| formula | space group | theory | volume [Å³/atom] |
|---|---|---|---|
| Zr6RuTeSe | P-6, #174 | rMS-RPBEl | 20.7 |